DFT results

Within LAK, YNiSi2 (Amm2) (remark: doubtful: it includes the strain energy of another functional's geometry) is found to have a formation enthalpy of -0.4 eV atom⁻¹.
Within PET-MAD-S 1.6+D3(BJ) (machine-learned potential), Fr2SeS2 (Cmc21) is found to have a formation enthalpy of -1.0 eV atom⁻¹.